When In2SSe2 [Cc] is calculated with r²SCAN, the average nearest-neighbour interatomic distance is 2.495 Å, the cell parameter a is 12.27 Å, the lattice parameter b is 7.079 Å, the c is 7.872 Å, the conventional-cell β is 121.3 ° and the average In-site bond length (4 nearest neighbors) is 2.581 Å. We ran DSH on LuNaO2 [P63/mmc] and found that its theoretical band gap is 7.02 eV.